DFT results

Calculations on an O atom (bonded to 3 In at 2.01 to 2.29 Å) in amorphous multicomponent oxide with In, Ga and Zn cations in a mole ratio of 4:1:1 (defect-free, melt-quenched sample 7) with LAK on r2SCAN geometries (remark: such values missed their lab check; a learned potential made the glass) yield an oxygen-17 quadrupolar coupling C_Q of 4.96 MHz.
With TASK on r2SCAN geometries, we obtain for Zn$_2$SnO$_4$ (P$_{4122}$) with H at 3.1×10²¹ cm⁻³ on 6.25% of O sites (neutral periodic dopants (3 Zn, 1 Sn neighbours), undoped r2SCAN lattice, 1 site symmetry, no spin-orbit) (remark: not checked against measurements; its carriers are neither clearly free nor bound) a ΔE on doping of the lowest split VBM level of -0.138 eV, a spectral weight w of the lowest-lying state split from the VB edge of 23 %, a doping-induced shift of the second-lowest VBM-derived level of 0.015 eV and a Bloch spectral weight of the second level of the split VBM in order of increasing energy of 51 %.
With DFT-LDA, we obtain for an NbOI2-type monolayer of TiOI2 (in a form with no polar shift, on the polar form's lattice) (remark: not checked against measurements; rough, as the gap is nearly or fully closed; the gap closes away from the polar form, so it's sensitive to the k-mesh) an energy relative to the polar phase of 2.89 meV per 8-atom cell.
Calculations on silicon diffusion along the CSL heterointerface of Rh(111) and Ta-terminated TaN(0001) in the WC structure (commensurate 16:13 interface supercell, rotated 13.9°, TaN strained 1.5%/1.5%) with r²SCAN (remark: this method missed its lab check; an idealized interface) yield a substitutional Si energy relative to the most stable Si site there of 0.00 eV.